At the r2SCAN+rVV10 level, tetragonal FeZn2Cu (#123) shows a density of states within about 0.2 eV of the Fermi energy of 0.405 states/eV per atom, a Fermi-surface average of v_F of 6.102 10⁵ m/s, a spin polarisation of the electronic states near the Fermi level of -30.77 % and a largest atomic spin magnetic moment of 2.832 Bohr magnetons.
According to WC, hexagonal BaCa (#194) has a calculated energy band gap of 0.00 eV.
At the PET-OMAD-S (machine-learned potential) level, monoclinic K2Mg2AsP (#11) ((2,2) superlattice) shows an orientation-averaged phonon thermal conductivity at 300 K of 2.505 W/(m K) and a Tr(κ_L)/3 at 300 K with zero isotopic mass variance of 2.529 W/(m K).
According to PBEsol, cubic CaGeF6 (#225) (remark: without LO-TO splitting) has a highest-frequency Γ mode without LO–TO splitting of 651 1/cm.
According to r2SCAN, tetragonal B2PN (#115) has a mean atomic volume of 8.7 Å³ per atom.
According to PET-OMat-S (machine-learned potential), tetragonal Hf2FeCoAl8 (#139) has a G_VRH of 60.09 GPa, a Young's modulus (Voigt–Reuss–Hill average) of 153.6 GPa, a C11 of 177.8 GPa, a C12 of 78.16 GPa, a C13 of 92.29 GPa and a C33 of 156.8 GPa.
According to PET-OMat-S (machine-learned potential), tetragonal Ta3NbMo2 (#123) has a G_VRH of 47.25 GPa, a Young's modulus (Voigt–Reuss–Hill average) of 131.6 GPa, a C11 of 303.8 GPa, a C12 of 162.3 GPa, a C13 of 155.6 GPa and a C33 of 291.5 GPa.
At the r2SCAN level, hexagonal MgScCu2 (#194) shows a ΔH_f of -0.19 eV per atom.